## ordered Rb$_{0.5}$K$_{0.5}$AuS in Amm2, P on the S site (6-fold site), 1 in 8
HSE results
lattice constant a: 6.981 Å
lattice constant b: 6.592 Å
lattice constant c: 7.989 Å
mean distance from the doped site to its 2 nearest neighbours: 2.298 Å
change in volume per atom: 0.580 %

## melanothallite (Cu$_2$OCl$_2$), S on the Cl site, 25% S
r²SCAN results
remark: doubtful
lattice constant a: 7.941 Å
lattice constant b: 9.243 Å

## B3Si in Imma, Ge substituting for B (site 4 of 4), 1 in 24
r²SCAN results
lattice constant a: 8.443 Å
lattice constant b: 12.71 Å
lattice constant c: 6.276 Å
mean distance from the doped site to its 6 nearest neighbours: 2.107 Å
change in volume per atom: 3.360 %

## Zn$_5$NiSc$_6$ in Cmmm
r²SCAN results
lattice constant a: 4.671 Å
lattice constant b: 13.99 Å
lattice constant c: 6.596 Å

## InScMgCa in F-43m, Y on the Sc site, 1 in 8
r²SCAN results
lattice constant a: 7.426 Å
mean distance from the doped site to its 8 nearest neighbours: 3.280 Å
change in volume per atom: 1.184 %

## Nb$_3$Ti$_3$Ge$_4$ in C2, Sb on the Ge site (site 2 of 3), 1 in 12
r²SCAN results
lattice constant a: 9.662 Å
lattice constant b: 9.722 Å
lattice constant c: 3.531 Å
mean distance from the doped site to its 9 nearest neighbours: 2.746 Å
change in volume per atom: 1.708 %

## ordered ZrSnS$_{2.5}$Se$_{1.5}$ in P3m1, P on the S site (site 4 of 5), 1 in 20
r²SCAN+D3(BJ) results
lattice constant a: 3.731 Å
lattice constant c: 23.79 Å
mean distance from the doped site to its 3 nearest neighbours: 2.610 Å
change in volume per atom: -0.537 %

## VSnO2 in R-3m, Pb substituting for Sn, 14.3% Pb
r²SCAN results
lattice constant a: 3.088 Å
lattice constant c: 19.91 Å
mean distance from the doped site to its 2 nearest neighbours: 2.421 Å
change in volume per atom: 1.408 %

## SrBa$_4$B$_3$N$_6$ in Im-3m, Cs on the Ba site, 1 in 8
r²SCAN results
lattice constant a: 8.045 Å
mean distance from the doped site to its 6 nearest neighbours: 3.112 Å
change in volume per atom: 1.521 %

## palmierite-type Ba3Nb2O8 in R-3m, S substituting for O (5-fold site), 12.5% S
HSE results
lattice constant a: 6.598 Å
lattice constant c: 21.03 Å
mean distance from the doped site to its nearest neighbour: 2.328 Å
change in volume per atom: 11.27 %

## NbCoSr$_2$O$_6$ in Fm-3m, La on the Sr site, 1 in 8
r²SCAN results
remark: doubtful: the cells may be in different spin or electronic states, so their differences needn't come from the stated change
lattice constant a: 7.923 Å
mean distance from the doped site to its 12 nearest neighbours: 2.754 Å
change in volume per atom: 6.341 %

## NbIrCuAl in F-43m, Ge substituting for Al, 1 in 8
r²SCAN results
lattice constant a: 6.165 Å
mean distance from the doped site to its 8 nearest neighbours: 2.723 Å
change in volume per atom: 0.213 %

## ordered In$_{0.25}$Al$_{0.75}$P$_{0.75}$As$_{0.25}$ in Amm2, Sb on the P site (next to 3 Al and 1 In), 1 in 12
r²SCAN results
lattice constant a: 4.005 Å
lattice constant b: 8.040 Å
lattice constant c: 11.34 Å
mean distance from the doped site to its 4 nearest neighbours: 2.632 Å
change in volume per atom: 2.212 %

## InPd$_2$Hf in P4/mmm
r²SCAN results
lattice constant a: 3.366 Å
lattice constant c: 6.390 Å

## ZnAuAgMgSr in C2
GGA-PBEsol results
lattice constant a: 5.985 Å
lattice constant b: 12.27 Å
lattice constant c: 4.085 Å
density: 7.290 g/cm³
mean distance to the nearest neighbour: 2.750 Å
mean distance from Ag to its 5 nearest neighbours: 2.811 Å

## AlIn$_5$P$_6$ in Pm
HSE results
lattice constant a: 7.137 Å
lattice constant b: 4.118 Å
lattice constant c: 10.09 Å
density: 4.406 g/cm³
mean distance to the nearest neighbour: 2.488 Å
mean distance from Al to its 4 nearest neighbours: 2.415 Å

## AlGaS$_2$Se in Cm, Si on the Al site, 1 in 6
r²SCAN results
lattice constant a: 12.33 Å
lattice constant b: 3.805 Å
lattice constant c: 5.453 Å
mean distance from the doped site to its 4 nearest neighbours: 2.312 Å
change in volume per atom: 0.340 %

## Ti6IrCo in I4/mmm
r²SCAN results
lattice constant a: 4.287 Å
lattice constant c: 13.56 Å
density: 7.173 g/cm³
mean distance to the nearest neighbour: 2.686 Å
shortest distance between two atoms: 2.639 Å

## ZnLiRbSe$_2$ in I-4m2, As on the Se site, 1 in 18
HSE results
lattice constant a: 4.163 Å
lattice constant c: 14.34 Å
mean distance from the doped site to its 4 nearest neighbours: 2.601 Å
change in volume per atom: 0.340 %

## ScSbSe$_3$, nanosheet
r²SCAN results
lattice constant a: 3.909 Å
lattice constant b: 7.037 Å
height between the outermost atoms: 6.615 Å

## IrFeB in Fdd2
r²SCAN results
lattice constant a: 8.592 Å
lattice constant b: 9.990 Å
lattice constant c: 6.525 Å

## InPdCa$_2$ in P4/mmm
r²SCAN results
lattice constant a: 3.600 Å
lattice constant c: 7.639 Å
density: 5.054 g/cm³
mean distance to the nearest neighbour: 3.125 Å
shortest distance between two atoms: 3.063 Å

## InAu$_4$Sr$_2$Si$_3$ in P-4m2
r²SCAN results
lattice constant a: 4.390 Å
lattice constant c: 10.91 Å

## V$_2$ZnO$_4$ in I4$_1$/amd, Zr on the vanadium site, 1 in 8
GGA-PBEsol results
lattice constant a: 5.905 Å
lattice constant c: 8.430 Å
mean distance from the doped site to its 6 nearest neighbours: 2.096 Å
change in volume per atom: 2.851 %

## wurtzite-derived Mg$_2$SbN$_3$
HSE results
lattice constant a: 10.25 Å
lattice constant b: 5.890 Å
lattice constant c: 5.337 Å
density: 4.379 g/cm³
mean distance to the nearest neighbour: 1.999 Å
shortest distance between two atoms: 1.942 Å

## IrYSi$_3$ in I4mm
r²SCAN results
lattice constant a: 4.174 Å
lattice constant c: 9.783 Å

## ordered GaP$_{0.4}$As$_{0.4}$Sb$_{0.2}$ in C2, Se on the As site, 1 in 6
r²SCAN results
lattice constant a: 12.65 Å
lattice constant b: 5.683 Å
lattice constant c: 9.022 Å
mean distance from the doped site to its 4 nearest neighbours: 2.571 Å
change in volume per atom: 1.277 %

## In$_2$Zn$_2$Mg$_2$Sr in R-3m
r²SCAN results
lattice constant a: 4.628 Å
lattice constant c: 27.40 Å
density: 4.867 g/cm³
mean distance to the nearest neighbour: 2.892 Å
shortest distance between two atoms: 2.672 Å

## Pb2CdSnSe4 in R-3m
r²SCAN results
lattice constant a: 4.253 Å
lattice constant c: 41.69 Å

## Ni$_9$Hf$_2$As in P4/mmm, Nb on the Hf site, 1 in 8
r²SCAN results
lattice constant a: 3.654 Å
lattice constant c: 10.86 Å
mean distance from the doped site to its 12 nearest neighbours: 2.563 Å
change in volume per atom: -0.310 %

## YAgS2 in P2/m, Cd substituting for Ag, 1 in 8
GGA-PBEsol results
lattice constant a: 6.534 Å
lattice constant b: 3.975 Å
lattice constant c: 6.858 Å
mean distance from the doped site to its 5 nearest neighbours: 2.743 Å
change in volume per atom: -0.192 %

## LaSb$_5$O$_{12}$ in R-3m, Bi on the Sb site (6-fold site), 1 in 10
r²SCAN results
lattice constant a: 7.343 Å
lattice constant c: 16.62 Å
mean distance from the doped site to its 6 nearest neighbours: 2.089 Å
change in volume per atom: 1.661 %